{"formula": "silver metasilicate", "sg": "P212121", "xc": "G₀W₀@r2SCAN, before the exciton", "theoretical fundamental gap from G0W0 without electron–hole interaction [eV]": 2.34}
{"formula": "LaCuAl3", "sg": "I4mm", "xc": "r2SCAN", "K0 [GPa]": 86}
{"formula": "Hg2SnSe4", "sg": "I-4", "xc": "DD-RSH-CAM with spin-orbit coupling", "theoretical DD-RSH-CAM minimum direct gap minus fundamental gap [eV]": 0.00}
{"formula": "BaLaCuO2(BO3)", "sg": "P4bm", "case": "(201) face", "xc": "r2SCAN", "remark": "may be polar", "γ_surf [J/m^2]": 1.05}
{"formula": "Ca2TiWO6", "sg": "P21/c", "xc": "r2SCAN+U with independent particles and r2SCAN+U's gap", "variation of the optical absorption onset with polarisation [eV]": 0.08, "IPA optical dielectric constant": 6.74, "abs. coeff. (589 nm) [per μm]": 43.10}
{"formula": "Pd2Se3", "sg": "Pmmn", "xc": "r2SCAN+rVV10", "theoretical smallest valence-to-conduction band separation at the same k-point [eV]": 0.46}
{"formula": "Dy2MnPdO6", "sg": "P21/c", "case": "temperature: 300", "xc": "Boltzmann equation in PET-OMat, on a structure that the potential relaxed and DFT didn't", "remark": "without scattering by spins", "MLIP-BTE ⟨κ_lat⟩ at 300 K [W/m·K]": 2.28, "phonon thermal conductivity in the direction of highest conductivity at 300 K from Boltzmann transport calculations with an ML potential [W/m·K]": 2.57, "LTC in the most thermally resistive direction at 300 K from the phonon Boltzmann equation with MLIP force constants [W/m·K]": 1.90, "κL,max/κL,min at 300 K (MLIP, BTE)": 1.35, "isotopically pure mean κL at 300 K (MLIP, BTE) [W/m·K]": 2.28, "a-axis lattice thermal conductivity at 300 K (BTE, machine-learned potential) [W/m·K]": 2.33}
{"formula": "BaMn2Bi2", "sg": "P-3m1", "xc": "r2SCAN", "net spin moment [μ_B/atom]": 0.00}